Calculated properties

Task: estimate the optB88-vdW result for Fe5PtCoNi3 (space group P4mm).
Answer: theoretical band gap 0.00 eV

Task: estimate the PBEsol result for Al₂As₇Ga₃In₂ (space group R3m, No. 160) (keeping the In₂Ga₃Al₂P₇ lattice).
Answer: theoretical band gap 0.57 eV

Task: estimate the HSE12s result for Am₄AsP₃ (space group Pm3̄m, No. 221).
Answer: theoretical band gap 0.00 eV

Q: What does mTASK give for Au₂Se₄SiZn (space group Pmn2₁, No. 31) (uniaxial strain ε = -1% along [001])?
A: The theoretical band gap is 2.06 eV.

Q: What does HSE06 give for CuNiO₃SeSr₂ (space group P4/nmm, No. 129)?
A: The theoretical band gap is 0.00 eV.

Task: estimate the PBEsol result for Ag₂Bi₂O₄Se₂Zr (space group I4/mmm, No. 139) ((001) in-plane biaxial strain of -1.5%).
Answer: theoretical band gap 0.63 eV

Task: estimate the PBEsol+DMFT result for TiFeCoGe (space group F-43m).
Answer: theoretical band gap 0.00 eV

Measurements on CaV2O4 (calcium ferrite type, Pnma) find an optical gap of 0.07 eV (polycrystal, optical conductivity).
Task: estimate the r2SCAN+SOC result for CaV2O4 (space group Fd-3m).
Answer: theoretical band gap 0.00 eV